Computed values

Within r2SCAN+rVV10, a (110)-oriented surface of Th-Ni-Pb compound ThNiPb [F-43m, no. 216] (7.0 Å thick) is found to have a γ_surf of 1.58 J/m2.
A (001)-oriented surface of Rb2SrSnTe4 (rubidium strontium tin telluride) [I-42m, no. 121] (19.9 Å thick) was studied in r2SCAN+SOC (remark: doubtful: it includes the strain energy of another functional's geometry), where its γ_surf equals 0.47 J/m2.
A (110)-oriented surface of Fe-Ni compound FeNi5 [P4/mmm, no. 123] (6.9 Å thick) was studied in WC (remark: doubtful: it includes the strain energy of another functional's geometry), where its γ_surf equals 2.63 J/m2.
The (010) surface of ZrPdGe [P21/m] (7.9 Å film) was studied in r2SCAN+SOC (remark: doubtful: it includes the strain energy of another functional's geometry), where its γ_surf equals 2.07 J/m2.
A (11-20)-oriented surface of Mn6CN2 [P-31m, no. 162] (9.4 Å thick) was studied in MACE-MPA-0 (machine-learned potential), where its γ_surf equals 1.70 J/m2.
A (100)-oriented surface of Ba2MgAs2 (barium magnesium arsenide) [Cmc21, no. 36] (6.8 Å thick) was studied in DFT (r2SCAN), where its γ_surf equals 0.87 J/m2.
Within rev-vdW-DF2, a (001)-oriented surface of TaW3Si8 (tantalum tungsten silicide) [C2/m, no. 12] (11.9 Å thick) (remark: doubtful: it includes the strain energy of another functional's geometry) is found to have a γ_surf of 2.57 J/m2.
A (010)-oriented surface of Sc2HfPd3Ge3 (scandium hafnium palladium germanide) [Amm2, no. 38] (17.4 Å thick) was studied in rev-vdW-DF2 (remark: doubtful: it includes the strain energy of another functional's geometry), where its γ_surf equals 1.84 J/m2.